First-principles data

[HSE06 on r2SCAN geometries] amorphous InGaZnO4, Zn atom (bonded to 4 O; 3.98 Å from the defect) at an O vacancy holding one H (charge +1; as H on metal; the missing O was bonded to 1 In, 1 Ga and 1 Zn; nearest metals Zn at 2.0 Å, Ga at 2.0 Å, In at 2.5 Å, Ga at 2.7 Å and Ga at 3.1 Å) (remark: such values missed their lab check; a learned potential made the glass): ⁶⁷Zn NMR quadrupolar coupling parameter C_Q = 20.2 MHz